Calculated properties

NiAl₄ (C2/c); r2SCAN meta-GGA; plasma energy 3.90 eV; RMS Fermi velocity 5.13 ×10⁵ m/s; product of resistivity and mean free path 18.4 ×10⁻¹⁶ Ω m²; plasma frequency along the direction where it is lowest 3.44 eV; maximum plasma frequency 4.35 eV; product of resistivity and electron mean free path along the most favourable axis 14.9 ×10⁻¹⁶ Ω m²